First-principles data

According to r2SCAN+D3(BJ), monoclinic NbZr2HfS8 (C2/m) has an electronic DOS in a window of about ±0.4 eV centered on the Fermi energy of 0.319 states/eV per atom.
At the rVV10 level, a neutral Sn vacancy (V_{Sn}) in rhombohedral tin sesquiselenide (R-3m) (35-atom supercell) shows an electronic DOS in a window of about ±0.4 eV centered on the Fermi energy of 0.447 states/eV per atom.
At the r2SCAN+SOC level, a Hg dopant on an Al site (Hg_{Al}) in hexagonal AlZr5Sb3 (P6_3/mcm) (1-in-4 replacement) shows an electronic DOS in a window of about ±0.4 eV centered on the Fermi energy of 0.457 states/eV per atom.
At the WC level, NbRh (P4/mmm) shows an electronic DOS in a window of about ±0.4 eV centered on the Fermi energy of 0.848 states/eV per atom.
According to DFT-LDA, a Mn dopant on a Ti site (Mn_{Ti}) in calcite-type titanium borate (1-in-8 replacement) has an electronic DOS in a window of about ±0.4 eV centered on the Fermi energy of 0.506 states/eV per atom, a spin polarization near EF of 81.29 %, a total spin moment ms of the cell of 11.04 μB and a maximum spin magnetic moment on a single atom of 4.362 μB.
At the r2SCAN+D3(BJ)+SOC level, a Bi dopant on a Te site (Bi_{Te}) (site 3 of 8) in trigonal PtZr2HfTe8 (P3m1) (1-in-32 replacement) (remark: doubtful) shows an electronic DOS in a window of about ±0.4 eV centered on the Fermi energy of 0.263 states/eV per atom.
At the HSE level, an Ag dopant on a Mg site (Ag_{Mg}) in cubic Bi3Mg4 (I-43d) (with 12.5% silver) shows an electronic DOS in a window of about ±0.4 eV centered on the Fermi energy of 0.435 states/eV per atom.
According to r²SCAN, a P dopant on a C site (P_{C}) (next to 5 Al) in rhombohedral Zr2Al4C5 (R-3m) (with 5% phosphorus) has an electronic DOS in a window of about ±0.4 eV centered on the Fermi energy of 0.115 states/eV per atom.
According to optPBE-vdW, S substituting for N (site 3 of 4) in Ga3Al3N4P2 (P3m1) (1 in 12) has an electronic DOS in a window of about ±0.4 eV centered on the Fermi energy of 0.119 states/eV per atom.
According to HSE, a neutral Mg vacancy in MgPtPdAg (Pmmm) (32-atom cell) has an electronic DOS in a window of about ±0.4 eV centered on the Fermi energy of 0.307 states/eV per atom.
According to r2SCAN+D3(BJ), a Ba dopant on a Ca site (Ba_{Ca}) (18-fold site) in triclinic In4Mg7Ca3 (P-1) (1-in-6 replacement) has an electronic DOS in a window of about ±0.4 eV centered on the Fermi energy of 0.449 states/eV per atom.
At the GGA-PBEsol level, Mn3FeBC3 (Pm) shows an electronic DOS in a window of about ±0.4 eV centered on the Fermi energy of 0.612 states/eV per atom, a spin polarization near EF of 4.91 %, a shear modulus (VRH average) of 104.0 GPa, a Young's modulus (Voigt–Reuss–Hill average) of 270.2 GPa, a highest zone-center phonon frequency of the computed cell of 753.9 1/cm and a maximum spin magnetic moment on a single atom of 1.785 μB.
At the vdW-DF3-opt1 level, a neutral V vacancy (16-fold site) in Ti2V11 (R-3m) (52-atom cell) shows an electronic DOS in a window of about ±0.4 eV centered on the Fermi energy of 1.379 states/eV per atom.
According to GGA-PBEsol, Fe5AgGe2 (R3m) (close pair) has an electronic DOS in a window of about ±0.4 eV centered on the Fermi energy of 0.866 states/eV per atom, a spin polarization near EF of -29.12 %, a total spin moment ms of the cell of 19.62 μB and a maximum spin magnetic moment on a single atom of 2.515 μB.
At the r²SCAN level, a neutral Cu vacancy (V_{Cu}) in trigonal PtCuF6 (P-31c) (48-atom supercell) (remark: doubtful: the cells may differ in a second way, such as a distortion that only some of them made, so their differences needn't come from the stated change) shows an electronic DOS in a window of about ±0.4 eV centered on the Fermi energy of 0.354 states/eV per atom.
According to DFT-LDA, a Mg dopant on an Al site (Mg_{Al}) in cubic AlRu2Nb (Fm-3m) (1-in-8 replacement) has an electronic DOS in a window of about ±0.4 eV centered on the Fermi energy of 0.284 states/eV per atom.
According to DFT-LDA, Li substituting for Co in Na2CoSe2 (Ibam) (1 in 6) (remark: not the ground state) has an electronic DOS in a window of about ±0.4 eV centered on the Fermi energy of 0.714 states/eV per atom, a spin polarization near EF of -37.80 %, a total spin moment ms of the cell of 13.72 μB and a maximum spin magnetic moment on a single atom of 2.043 μB.
According to rVV10, In substituting for Al in Pu3Al (P4mm) (1 in 8) has an electronic DOS in a window of about ±0.4 eV centered on the Fermi energy of 2.337 states/eV per atom, a spin polarization near EF of -0.61 %, a total spin moment ms of the cell of 0.199 μB and a maximum spin magnetic moment on a single atom of 3.822 μB.
According to TASK, cubic Al2Np (Fd-3m) (remark: doubtful: the cells may be in different spin or electronic states, so their differences needn't come from the stated change) has an electronic DOS in a window of about ±0.4 eV centered on the Fermi energy of 1.589 states/eV per atom, a spin polarization near EF of 79.77 % and a maximum spin magnetic moment on a single atom of 4.228 μB. Measurements on it find an ordered moment of 1.5 μB (cubic Laves phase (MgCu2 type), for Np, neutron diffraction or Mössbauer).
According to r2SCAN+SOC, trigonal Nb3TaHf2N6 (P3m1) has an electronic DOS in a window of about ±0.4 eV centered on the Fermi energy of 0.250 states/eV per atom.
At the TM level, Ti2Mn2Co2GaAl (P-4m2) shows an electronic DOS in a window of about ±0.4 eV centered on the Fermi energy of 0.719 states/eV per atom, a spin polarization near EF of -66.50 % and a maximum spin magnetic moment on a single atom of 1.283 μB.
According to r2SCAN+SOC, rhombohedral ordered Ba0.75Sr0.25Mg2 (R3m) has an electronic DOS in a window of about ±0.4 eV centered on the Fermi energy of 0.832 states/eV per atom.
At the DFT-LDA level, a Hg dopant on a Ga site (Hg_{Ga}) in orthorhombic GaIr2Y5 (Fmmm) (1-in-4 replacement) shows an electronic DOS in a window of about ±0.4 eV centered on the Fermi energy of 0.948 states/eV per atom.
At the HISS level, orthorhombic CuLa3 (Pnma) shows an electronic DOS in a window of about ±0.4 eV centered on the Fermi energy of 0.910 states/eV per atom.